1. Cu6GeTe2 [R-3m, rhombohedral]: rev-vdW-DF2 cell volume per atom 17.0 Å3/atom
2. Rb2Co3As2O9 [C2, monoclinic]: r2SCAN meta-GGA ΔE_f -1.40 eV per atom
3. 2H-WSeS [P63mc]: r2SCAN meta-GGA ΔE_f -0.75 eV per atom
4. Pd5Tl2Bi [P4/mmm, tetragonal]: r2SCAN meta-GGA density ρ 13.09 g/cm³, E_hull (compound itself excluded from the hull) 131 meV atom⁻¹, cohesive energy 3.51 eV per atom, total density of states (TDOS) at E_F 0.64 per eV per atom